Computed values

MACE-MPA-0 (machine-learned potential) gives ZrTa2C3 (P-3m1) an atomic volume of 11.7 A^3/atom. PBE predicts that SrGa2In2 (Imm2) has an atomic volume of 26.1 A^3/atom. PBEsol gives SbNbTe4 (Imma) an atomic volume of 30.8 A^3/atom. rigid-ion Morse (force field) gives BaSrZr2O6 (Fm-3m) (at 8 GPa) an atomic volume of 14.0 A^3/atom. PET-OMat-S (machine-learned potential) gives PbGe (F-43m) (+1.5% biaxial strain in the (110) plane) an atomic volume of 34.3 A^3/atom. PET-OMat-S (machine-learned potential) predicts that MgLaHg2 (Fm-3m) (under uniaxial strain of +2% in the [110] direction) has an atomic volume of 25.8 A^3/atom. PBE gives VMo3P4 (Pmm2) an atomic volume of 14.3 A^3/atom. PBE+D3(BJ) predicts that AlB5N3P3 (Cm) has an atomic volume of 11.8 A^3/atom. PET-OMAD-S (machine-learned potential) predicts that ordered LiCd0.5Zn0.5P (R3m) (-1% (0001) biaxial strain) has an atomic volume of 16.5 A^3/atom. PET-OMAD-S (machine-learned potential) predicts that BaSrTi2O6 (Pm) has an atomic volume of 12.3 A^3/atom. PBEsol gives MgInAlO4 (Imma) (under uniaxial strain of -1% in the [001] direction) an atomic volume of 11.1 A^3/atom. PET-OMAD-S (machine-learned potential) predicts that inverse spinel zinc orthostannate (Imma) has an atomic volume of 11.6 A^3/atom.